Calculated properties

crystal, space group, system, method, remark, result
CHfNZr, #187, superlattice with a 2 + 2 repeat, WC, -, calculated band-gap energy 0.00 eV
Ba2GeO6Sn, #123, superlattice with a 2 + 2 repeat, GGA-PBEsol, -, ΔE_f -2.26 eV/atom
MoReSe8W2, #187, superlattice with a 2 + 2 repeat, PBE+D3(BJ), -, ΔE_f -0.47 eV/atom
WSeTe, -, sheet, SCAN, doubtful, IP 5.46 eV
Cd3HgSeSTe2, P3m1, 1 + 1 superlattice, Stillinger-Weber (force field), -, volume per atom 29.9 Å³ per atom
CdMg3S4, #8, -, PET-MAD-S 1.6+D3(BJ) (machine-learned potential), -, ΔE_f -1.51 eV/atom
hexagonal GaInO3, -, -, GGA-PBEsol, -, harmonic average of the effective mass of holes over crystal directions 1.549 m0
cobalt monoboride, #63, -, rev-vdW-DF2, doubtful: it includes the strain energy of another functional's geometry, ΔE_f -0.40 eV/atom
zirconium disulphide, -, 2D sheet, GGA-PBE, -, calculated band-gap energy 1.09 eV
NaLiTe, P4/nmm, -, MACE-MPA-0+D3(BJ) (machine-learned potential), -, Hill shear modulus 14.96 GPa; isotropic Young's modulus in the Voigt–Reuss–Hill (VRH) scheme 37.68 GPa; elastic constant C11 60.18 GPa; elastic constant C12 5.16 GPa; elastic constant C13 14.19 GPa; elastic constant C33 47.59 GPa
BrClCsISn, #47, superlattice with a 1 + 1 repeat, AM05, -, average electron effective mass 0.76 m0
Sn4TeSSe2, P4/mmm, 2 + 2 superlattice, GGA-PBE, "doubtful: differences from other cells or methods may come from unequal k-meshes, smearings or other settings", mass per unit volume 5.819 g cm⁻³; average nearest-neighbor distance ⟨d_NN⟩ 2.970 Å; lattice constant a 4.308 Å; average distance from S to its 6 nearest neighbors 2.996 Å; average distance from Te to its 6 nearest neighbors 3.097 Å
Hf2Zr2NbVN6, P3m1, 1 + 1 superlattice, GGA-PBEsol, not the ground state, DOS near E_F (about ±0.4 eV) 0.456 states/eV per atom; largest on-site spin moment 0.071 μ_B
FGeSiY3, #115, superlattice with a 2 + 2 repeat, GGA-PBE, -, volume per atom 23.8 Å³ per atom
LaYRh2As2, Pmm2, 2 + 2 superlattice, r²SCAN, -, DOS near E_F (about ±0.4 eV) 0.526 states/eV per atom
In2PSb, #160, -, r²SCAN, -, mass per unit volume 5.234 g cm⁻³; average nearest-neighbor distance ⟨d_NN⟩ 2.632 Å; lattice constant a 4.403 Å; unit-cell parameter c 21.68 Å; average distance from P to its 4 nearest neighbors 2.627 Å
tungsten sulfide selenide, #160, superlattice with a 2 + 2 repeat, PBE+D3(BJ), -, mass per unit volume 8.777 g cm⁻³; average nearest-neighbor distance ⟨d_NN⟩ 2.452 Å; lattice constant a 3.220 Å; unit-cell parameter c 37.28 Å; average distance from S to its 3 nearest neighbors 2.413 Å; average distance from Se to its 3 nearest neighbors 2.531 Å
SrPdPt, Imma, 1 + 1 superlattice, PET-OMat-S (machine-learned potential), -, bulk modulus 95 GPa
BrCd2ClH2O2, #156, superlattice with a 1 + 1 repeat, GGA-PBE, doubtful: it includes the strain energy of another functional's geometry, ΔE_f -1.05 eV/atom
InGaTe2, -, "sheet, two layers, parallel, Te over Ga", PBE+D3(BJ), doubtful, IP 4.89 eV
Ge6PbSi4Sn, #25, superlattice with a 2 + 2 repeat, SCAN, doubtful: it includes the strain energy of another functional's geometry, ΔE_f 0.10 eV/atom
AlGaP2, #115, superlattice with a 1 + 1 repeat, revPBE, -, average electron effective mass 0.42 m0
half-Heusler GeNiZr, #216, -, mBJ, -, calculated band-gap energy 0.67 eV
Cs2MgCdBr6, P-3m1, 1 + 1 superlattice, GGA-PBEsol, -, mass per unit volume 4.459 g cm⁻³; average nearest-neighbor distance ⟨d_NN⟩ 2.909 Å; lattice constant a 7.586 Å; unit-cell parameter c 6.590 Å; average distance from Cd to its 6 nearest neighbors 2.752 Å; average distance from Mg to its 6 nearest neighbors 2.679 Å
SnS2, -, "sheet, two layers, parallel, S over S", SevenNet-l3i5+D3(BJ) (machine-learned potential), -, interlayer binding energy of the bilayer 0.210 J/m^2
CaCdCl2H2O2, #156, superlattice with a 1 + 1 repeat, GGA-PBE, -, volume per atom 16.3 Å³ per atom
Cr3Si-type AlMo3, -, -, GGA-PBE, -, DOS near E_F (about ±0.4 eV) 0.445 states/eV per atom
Bi2SSe2, -, "2D sheet, bilayer, one layer rotated by 180°, Se directly above Bi", PBE+D3(BJ), -, IP 5.63 eV
MoWS2Se2, P-6m2, 1 + 1 superlattice, r²SCAN, doubtful: it includes the strain energy of another functional's geometry, ΔE_f -0.79 eV/atom
InTe, -, sheet, PBE+D3(BJ), -, lattice constant a 4.296 Å; average nearest-neighbor distance ⟨d_NN⟩ 2.816 Å; height difference Δz between the highest and lowest atoms 5.594 Å
CrN2W, #51, -, GGA-PBE, doubtful, DOS near E_F (about ±0.4 eV) 0.617 states/eV per atom
BaO4Sr, #38, superlattice with a 1 + 1 repeat, SevenNet-0 (machine-learned potential), -, ΔE_f -1.85 eV/atom